Simulation summary

amorphous Al₂O₃ with a surface OH density of 7.2 nm⁻², F atom (bonded to Al of the surface) of intact adsorbed SF4, at a coverage of 0.90/nm² / PBEsol ΔSCF on r2SCAN+rVV10 geometries (remark: not checked against measurements; one small patch, and a learned potential made the glass; the surface is metastable, as it has a lower form; partly dissociated, with a bond stretched by over 18%; at best metastable, as a reacted form is lower) / F 1s core-electron binding energy shift (ΔCEBE) from F attached to S by a bond of 1.66 Å in gaseous SF₄ -2.22 eV
ZnInGaO4 in R3m, interstitial Mg, ordered model, charge +2, no free-carrier scattering, averaged over directions / HSE06 (partly with r2SCAN force constants) + T-matrix and Boltzmann transport (remark: the same calculation in r2SCAN missed its lab check on dopants that give free carriers; the defect's scattering is probably a little low; the real, disordered material conducts heat much less well) / threshold defect concentration (10% decrease in lattice thermal conductivity κ_lat, 300 K) 3.2e+19 per cm³ / threshold defect concentration (50% decrease in lattice thermal conductivity κ_lat, 300 K) 8e+20 per cm³